| compound | space group | theory | remark | phonon-limited electrical resistivity along a at 673 K [micro-ohm cm] | phonon-limited electrical resistivity along c at 673 K [micro-ohm cm] | directionally averaged electron-phonon resistivity at 673 K [micro-ohm cm] |
|---|---|---|---|---|---|---|
| tetragonal HfCo$_{2}$Si$_{2}$ | I4/mmm | RPBE + Boltzmann transport | the same calculation in r2SCAN missed its lab check | 53.1 | 21.4 | 35.5 |